Computed values

Au(111) clean surface, reaction SiMe3(NMe2) → SiMe3* + NMe2* (dissociative adsorption), surface supercell of 1.16 nm²; r²SCAN+rVV10 (remark: not checked against measurements; a structure isn't fully relaxed); product energy referenced to the separated reactants: 0.38 eV
complex of added fluorine and a trivalent carbon center (back-bonded to three Si) near the interface in SiO2-covered polar-face 4H-SiC, 0.9 Å from the SiO2/4H-SiC(000-1) C-face interface (interface 2), on the 4H-SiC side; HSE (remark: one site in one model); spin-only total magnetic moment of the supercell, charge state 0: 0.00 μ_B; F–C bond length, the shortest bond of the F atom, in charge state 0: 1.423 angstrom; partial charge of the fluorine atom from intrinsic atomic orbitals, charge state 0: -0.31 e
melt-quenched amorphous InGaZnO4 (quench rate 270 K/ps), O atom (bonded to 1 In, 1 Ga and 1 Zn; 3.64 Å from the defect) at an O vacancy (charge 0; the missing O was bonded to 2 In and 1 Zn; nearest metals Zn at 1.7 Å, In at 1.9 Å, In at 2.4 Å, Zn at 2.9 Å and Zn at 3.1 Å); HSE06 on r²SCAN geometries (remark: such values missed their lab check; a learned potential made the glass; the sign means little, as η is near 1); NQCC C_Q for ¹⁷O: 4.96 MHz
cubic SrTiO3 [Pm-3m], Zn on Sr's site; HSE (remark: the carriers may be the host's own; a charge may not be stable); max. stable charge state q: 2 e
isolated slab of 10 cation layers cleaved from bulk brookite TiO2 parallel to (001), pristine surface, indexed using lattice parameters 9.2, 5.4 and 5.1 Å; r²SCAN+rVV10 (remark: not checked against measurements); average bond length d_avg of surface O coordinated to 2 metal atoms: 1.83 angstrom; average net atomic charge (Bader) of surface oxygen with 2 cation neighbors: -1.12 e
clean Pt(111) surface, reaction MoO2Cl2 → MoO2Cl* + Cl* at a full inhibitor layer of (dimethylamino)trimethylsilane (bound by SiMe3(NMe2) → SiC5H14N* + ½ H2; 1.8 per nm²), less one molecule per cell,, 1.67 nm² supercell, gas pressure 10 Pa; transition-state theory on optB88-vdW//r²SCAN+rVV10 (remark: not checked against measurements; an unconfirmed saddle; the product can fall back, so it assumes a further step that takes 1 s; with estimated vibrations); log10 of the net rate per site in s⁻¹ at 250 °C, for this reaction in the absence of competing ones: 3.3; log10 of the net rate per site in s⁻¹ at 400 °C, for this reaction in the absence of competing ones: -0.3; log10 of the net rate per site in s⁻¹ at 550 °C, for this reaction in the absence of competing ones: -2.6
Cu (copper) [Fm-3m], vacancy-mediated jump of one Ag solute atom into an adjacent vacant Cu site, hop length 2.53 Å, hop vector (0, 0.5, 0.5) in units of the lattice vectors a, b, c; LAK + a wind-force scattering model (remark: the same calculation in r2SCAN missed its lab check); electromigration wind-force coefficient K, Z*_wind × ρ, with j parallel to the jump vector (negative = force in the direction of electron flow): -37 μΩ cm
amorphous In-Ga-Zn oxide (In:Ga:Zn = 1:3:2), O atom (bonded to 3 Ga at 1.85 to 1.97 Å), defect-free, quenched sample 3; r²SCAN with semicore states (remark: such values missed their lab check; a learned potential made the glass); NQCC C_Q for ¹⁷O: 5.59 MHz